Calculated properties

reaction of Ni(OH)Cl with H<sub>2</sub>O to form Ni(OH)<sub>2</sub> and HCl in the gas phase by ωB97X-D3(BJ) => internuclear separation of the reacting Ni–Cl bond in the first reactant 2.08 Å, MBO(Ni–Cl) for the reacting bond in the first reactant 1.08, Hirshfeld charge of Ni in the first reactant 0.44 e, internuclear distance of the reacting H–O bond in the second reactant 0.96 Å, BO_Mayer(H–O) of the reacting bond in reactant 2 1.00